compound, space group, system, theory, remark, result
"WS2 (6 layers, stacked AbA BcB CaC AbA BcB CaC)", -, "registry given bottom first, anions in caps", r2SCAN+rVV10, not checked against measurements, average electrostatic potential at the atoms of layer 5 relative to those of layer 4 (layers numbered from the bottom) -55.3 mV; areal density of electrons transferred upward from layer 4 to layer 5 1.69 ×10¹² cm⁻²; average electrostatic potential at the atoms of layer 6 relative to those of layer 5 (layers numbered from the bottom) -60.6 mV; areal density of electrons transferred upward from layer 5 to layer 6 1.70 ×10¹² cm⁻²
H-free amorphous silicon oxycarbide with 9 at.% C (Si42C10O64 model), -, "reaction Si-O + HF → Si-F + H-O of one molecule with one Si-O bond, attack at Si bearing 3 O and 1 C, leaving O attached to 2 Si with a bond angle of 125°, at one 1.68 Å bond selected for a low-energy product", transition-state theory on r2SCAN+rVV10, not checked against measurements; the glass is a bond-switching model; no tunnelling or back reaction, "log10 of the frequency factor in s⁻¹ at 25 °C, zero-point term included 12.9; log₁₀ of the elementary-step rate constant in s⁻¹ once the molecule has reached the bond, at 400 °C 8.9; log10 per-bond rate (s⁻¹, equilibrated with 1 bar of gas, 400 °C) 5.6; log10 of the frequency factor in s⁻¹ at 400 °C, zero-point term included 12.3; log₁₀ of the elementary-step rate constant in s⁻¹ once the molecule has reached the bond, at 900 °C 10.1; log10 per-bond rate (s⁻¹, equilibrated with 1 bar of gas, 900 °C) 5.7"
CH3NH(a) → CH3N(a) + H(a) on RhAl(110)-Al/Rh, -, -, RPBE//rev-vdW-DF2, -, forward activation barrier from the adsorbed reactant 0.91 eV
SiO2 on Si3N4, -, Si atom (bonded to 3 O at 1.60 to 1.66 Å and 1 N at 1.77 Å; 0.5 Å into the amorphous Si3N4 from the interface) in a stack, HSE06, one small model of the interface, IAO-derived net atomic charge q(Si) in the ground state 1.76 e
the gas-phase dissociative electron attachment e⁻ + Ti(OH) → Ti + OH⁻, -, -, CCSD(T)//ωB97X-D3(BJ), not checked against measurements; a ground state's spin is unsure, thermochemical threshold at 0 K 2.59 eV
amorphous 1:1:2 indium-gallium-zinc oxide, -, "O atom (bonded to 2 Ga and 1 Zn at 1.81 to 2.12 Å), no defects, quench #4", r2SCAN with semicore states, such values missed their lab check; a learned potential made the glass, ¹⁷O NMR quadrupolar coupling parameter C_Q -4.71 MHz
Re_5/α-Al2O3(0001) (clean surface), -, "most stable configuration found, no reaction with the surface", rev-vdW-DF2, the same calculation in r2SCAN+rVV10 missed its lab check, "energy gain per atom on clustering of isolated adatoms (positive if clustering is favorable) 3.80 eV; detachment energy of one atom to an isolated adatom 4.95 eV; E_f/atom, referenced to the bulk metal 2.97 eV; mean adsorption energy per atom relative to free atoms (positive = exothermic) 5.11 eV; ΔE of fission into supported clusters of size 3 and 2 4.87 eV"
the Si vacancy on Ni/Si-terminated fluorite NiSi2(331), -, "ideal cut, lowest-energy termination", r2SCAN, this method missed its lab check on pure metals' adatoms; which defect holds an off-stoichiometry is unsure; this ideal face wouldn't be stable in equilibrium, "total activation energy of diffusion (E_form + E_mig) in the [-110] direction, stoichiometric crystal at 300 °C 2.25 eV; total activation energy of diffusion (E_form + E_mig), direction perpendicular to [-110], stoichiometric crystal at 300 °C 2.99 eV"
organosilicate glass (SiCOH) with CH2 as a quarter of its bridges (modelled as Si32C16O48H32), -, "one NH3 molecule, at one cell's lowest site, centred 2.43 Å from the nearest atom of the undisturbed glass, closest contact H to O 2.31 Å, at rest", r2SCAN+rVV10, the glass is a bond-switching model, net AIM charge on the molecule 0.02 e; maximum intramolecular bond length d_max 1.021 Å; greatest distance moved by any atom of the glass 0.16 Å; strain energy stored in the glass 0.02 eV
amorphous SiO2 with 4.1 OH per nm², -, "reaction O-[C3H9Si]* + AlCl3 → O-AlCl2* + [C3H9Si]Cl at a full inhibitor layer of (dimethylamino)trimethylsilane (bound by SiMe3(NMe2) + H* → SiC3H9* + C2H7N; 2.8 per nm²), 1.45 nm² cell, gas at 10 Pa", transition-state theory on optB88-vdW//r2SCAN+rVV10, not checked against measurements; one patch of a glass that a learned potential made; the slab has a lower form; with estimated vibrations, k_B T² d ln k/dT for the reaction from the adsorbed state at 250 °C 1.15 eV; log10(k/s⁻¹) from the adsorbed state at 250 °C 1.6; log10(k_rev/s⁻¹) at 250 °C 6.5; log10 of the reactive sticking coefficient at 250 °C -7.7
free pair of neutral hydrogen and iodine atoms, -, "lowest potential curve found, separated-atom asymptote set to zero", scalar-relativistic PBE0, not checked against measurements, interatomic potential at 0.6 Å 75.16 eV; interatomic potential at 0.7 Å 45.55 eV; interatomic potential at 0.8 Å 27.11 eV; interatomic potential at 0.9 Å 15.30 eV; interatomic potential at 1 Å 7.743 eV; interatomic potential at 1.1 Å 2.962 eV
amorphous indium-gallium-tin oxide with a cation ratio of In:Ga:Sn = 4:1:1, -, -, DD-RSH-CAM (Thomas-Fermi range), "a learned potential made the glass; not checked against measurements; this method's gaps are too wide, to judge by measurements on In-Ga-Zn oxides; larger cells give narrower gaps", calculated E_g with tail states 3.62 eV
CH3CH2CH2C adsorbed on Ru(0001), -, -, rev-vdW-DF2, -, net charge of the adsorbed species by Bader analysis -0.42 e; work function shift on adsorption at 1 adsorbate per 1.02 nm² -0.61 eV; largest harmonic frequency of the adsorbed species 3016 cm^-1
gaseous W(OH)4, -, name: tetrahydroxotungsten, binary-encounter-Bethe (BEB) theory on Hartree-Fock orbitals with an ωB97M-V threshold, not checked against measurements; Hartree-Fock's electronic state may differ from DFT's, "rate coefficient for ionization by electron impact (Maxwell–Boltzmann distribution, k_BT_e = 2 eV) 6.1e-16 m³/s; rate coefficient for ionization by electron impact (Maxwell–Boltzmann distribution, k_BT_e = 3 eV) 3.2e-15 m³/s; rate coefficient for ionization by electron impact (Maxwell–Boltzmann distribution, k_BT_e = 5 eV) 1.6e-14 m³/s; rate coefficient for ionization by electron impact (Maxwell–Boltzmann distribution, k_BT_e = 10 eV) 7.8e-14 m³/s"
gas-phase dissociation SiMe3(OtBu) → SiMe3 + OtBu, -, -, B2GP-PLYP-D3(BJ)//ωB97X-D3(BJ), not checked against measurements, D_0 5.08 eV
adatom of silicon on the Si-terminated (101) facet of NiSi in the MnP structure, -, top atoms rearranged into the most stable geometry found in the bulk-terminated surface cell, r2SCAN, not checked against measurements; this form of the face wouldn't be stable in equilibrium, Vineyard prefactor for hopping along [010] 1.4 THz; imaginary frequency of the transition state for diffusion along [010] (absolute value) 1.4 THz
β-Si3N4(0001) covered with NH2 (6.0 nm⁻²) and NH (6.0 nm⁻²), -, "band of the N-H stretch of NH bonded to Mo and N (mixed with the antisymmetric N-H stretch of hydrogen-bonded NH2 bonded to N; one mode per cell) at the reacting site after the step N-MoF5* + N2H4 → N-MoF4(NHNH2)* + HF (earlier: MoF6 binds at N-H and loses F as HF; one surface proton had also moved), 1.5 nm² surface cell", r2SCAN+rVV10, not checked against measurements; the product may have lower forms, IR intensity per cell with the field normal to the surface 2.9 km/mol
reaction Nb(Cp)* + H* → Nb* + CpH* on Si-terminated NbSi2(10-12), -, -, harmonic transition-state theory on rev-vdW-DF2, "this method missed its lab check on barriers; the surface itself rearranges; the saddle has no imaginary mode on a rigid slab; the saddle is only one stage's, and another may be higher; the barrier may be too low, as DFT didn't follow the whole path; DFT didn't follow the whole path", log10 of the backward rate constant in site⁻¹ s⁻¹ at 300 °C and unit coverages -0.7
ZrB2, P6/mmm, "Al on B's site, rich limits set by the pure elements or spontaneous vacancies, ignoring other compounds", r2SCAN, not checked against measurements; may not be converged with the cell's size, "defect formation energy of dissolved Al, Zr-rich chemical potentials, bulk Al reference 1.76 eV; defect formation energy of dissolved Al, B-rich chemical potentials, bulk Al reference 3.36 eV"
V_Hf center (V = vanadium) in free-standing monolayer HfSe2 (1T polytype), -, -, r2SCAN+rVV10, "a shallow level, mostly set by the cell's size; depends on the cell's size; such values missed their lab check", acceptor ionization energy (0/-) 0.18 eV; (0/-) level's depth below the conduction band minimum 0.77 eV; (0/-1) transition level referenced to vacuum -5.72 eV
InAs, F-43m, "As-site Se at the (111) ISF, q = +1, with respect to the same defect in the bulk on the polar fault's low-energy side", HSE06 on r2SCAN geometries (VASP), not checked against measurements; uncertain by about 0.005 eV from the potential step across the fault, "relative defect energy ΔE at a hexagonal (h) site 0.4 Å from the fault mid-plane towards the anion-polar face 0.001 eV; site energy ΔE in a hexagonal (h) stacking environment, 3.1 Å from the centre of the planar defect towards the cation-terminated face -0.009 eV"
rutile TiO2 supercell (16 formula units) containing 1 oxygen vacancy and 2 Al substituting for Ti, -, "lowest arrangement found, (110) film at -1% biaxial strain, space group Fmm2", r2SCAN+rVV10, not checked against measurements; the rutile cell can't hold a distortion that may lower it; for one orientation of the dopants, strain-induced energy change ΔE from the zero-stress state 10.5 meV per formula unit; ⟨σ_∥⟩ (tension positive) -5.6 GPa
bare molybdenum(110), -, "reaction Mo(PhEt)2 → C16H19Mo* + H* (by C-H scission; Mo(PhEt)2 = bis(ethylbenzene)molybdenum) at a full inhibitor layer of bis(dimethylamino)dimethylsilane (bound by SiMe2(NMe2)2 → SiC6H17N2* + ½ H2; 2.0 per nm²), cell footprint 1.54 nm², gas pressure set to 10 Pa", transition-state theory on r2SCAN+rVV10, "not checked against measurements; a structure isn't fully relaxed; assumes that the H is carried off; the inhibitors move aside, over an unknown barrier; with estimated vibrations", "log10 of the net rate per site in s⁻¹ at 150 °C, for this reaction in the absence of competing ones -6.0; log10 of the net rate per site in s⁻¹ at 250 °C, for this reaction in the absence of competing ones -5.3; log10 of the net rate per site in s⁻¹ at 350 °C, for this reaction in the absence of competing ones -4.8"
V_O in amorphous In-Ga-Zn-O (In:Ga:Zn = 2:1:2 at. ratio), -, avg. over sites, DD-PBE0 + transition-state theory with r2SCAN prefactors, a learned potential made the glass; not checked against measurements, "common logarithm of the vacancy jump frequency in s⁻¹ over the lowest barrier, charge state +2, at 100 °C 4.6; common logarithm of the vacancy jump frequency in s⁻¹ over the lowest barrier, charge state +2, at 250 °C 7.1; common logarithm of the vacancy jump frequency in s⁻¹ over the lowest barrier, charge state +2, at 400 °C 8.4"
c-BAs, -, "Si-for-B substitution (Si(B)), [defect] = 1×10²⁰ cm⁻³, q = +1, ignoring scattering from mobile carriers", HSE06 (partly with r2SCAN force constants) + T-matrix and Boltzmann transport, the same calculation in r2SCAN missed its lab check on dopants that give free carriers, mean phonon relaxation rate due to defect scattering at 1.5 THz 0.051 ns⁻¹; mean phonon relaxation rate due to defect scattering at 2 THz 0.18 ns⁻¹; mean phonon relaxation rate due to defect scattering at 3 THz 1.4 ns⁻¹; mean phonon relaxation rate due to defect scattering at 4 THz 20 ns⁻¹; mean phonon relaxation rate due to defect scattering at 6 THz 44 ns⁻¹; mean phonon relaxation rate due to defect scattering at 8 THz 13 ns⁻¹
pristine Si(100) in the p(2×2) buckled-dimer reconstruction after an uptake of 6.8 Br atoms nm⁻², -, "recoil ejection of Br from the surface, PKA: outermost Br with 1 Br–Si bond to the surface, E_PKA = 4.868 eV, direction: outward normal, cell: 1.18 nm², temperature: 0 K, one trajectory", r2SCAN molecular dynamics, -, magnetic moment from the spin density inside the Br's atomic spheres at a simulation time of 16.15 fs 0.00 Bohr magnetons; magnetic moment from the spin density inside the Br's atomic spheres at a simulation time of 34.85 fs 0.00 Bohr magnetons; magnetic moment from the spin density inside the Br's atomic spheres at a simulation time of 53.53 fs 0.00 Bohr magnetons; magnetic moment from the spin density inside the Br's atomic spheres at a simulation time of 81.35 fs 0.00 Bohr magnetons; magnetic moment from the spin density inside the Br's atomic spheres at a simulation time of 121.1 fs 0.46 Bohr magnetons
a-InGaZnO4 (cooling rate 3 K/ps), -, "O atom (bonded to 2 In, 1 Ga and 1 Zn at 1.93 to 2.27 Å), no defects, quench #5", r2SCAN with semicore states, such values missed their lab check; a learned potential made the glass, ¹⁷O NMR quadrupolar coupling parameter C_Q -2.12 MHz
"near-interface V_N, Si3N4 on the polar faces of GaN", -, "depth 1.4 Å in a-Si3N4 from interface 2 with the N face (000-1) of GaN, site with 3 Si neighbours", HSE06, one site in one model; one charge is only metastable; this method missed its lab check; includes rebonding, "E_T,vert(0→+1) − E_V(GaN) 1.22 eV; E_rel (q: 0 → +1, after the vertical transition) 2.09 eV; total mass-weighted displacement, +1/0 8.2 amu^½ Å"
the aqueous cleavage of the Mo-O bond of MoO2(OH)-OMoO2OH (a cluster model of MoO3) by H3PO4, -, "3 further explicit waters, etchant at 1 mol/L, a path on which the metal first binds the new group", PBE0-D3(BJ)/SMD//B3LYP-D4, "this method missed its lab check; the metal has fewer neighbors than in many solids, so may react far more easily than its film; the metal may hold too few waters; ωB97M-V's barriers on metals are below measured ones; forms with a further bridge, which can be much lower, were left out", maximum Gibbs energy rise from the reactants or any minimum to a later transition state at 25 °C 28.5 kJ/mol; log10 of the Eyring rate constant per bond (s⁻¹) at 25 °C and 1 M etchant 7.8
free pair of neutral iron and copper atoms, -, "lowest potential curve found, separated-atom asymptote set to zero", scalar-relativistic ωB97M-V, not checked against measurements, interatomic potential at 2 Å -0.543 eV
dissociation of adsorbed CHC to adsorbed CH and C on the Si termination of IrSi(011) (cell with b < a < c), -, -, r2SCAN+rVV10//rev-vdW-DF2, not checked against measurements, "reaction energy E_rxn, non-interacting separate adsorbates 1.61 eV"
bare Al(111), -, "surface Al atom (bonded to 6 Al, and to Cl of the adsorbate; 0.3 Å above the adsorbate-free surface's top heavy atom) beside intact adsorbed HfCl4, coverage 0.91 per nm²", r2SCAN ΔSCF on r2SCAN+rVV10 geometries, "its lab check passed, but had no case like this", "Al 2p3/2 binding energy (referenced to the Fermi level, calibrated to one measured line) 73.15 eV; ΔE_B(Al 2p3/2) relative to the substrate line 0.50 eV; initial-state contribution to the Al 2p3/2 core-level shift relative to the substrate peak 0.50 eV; final-state term of ΔE_B(Al 2p3/2) relative to the substrate peak 0.00 eV"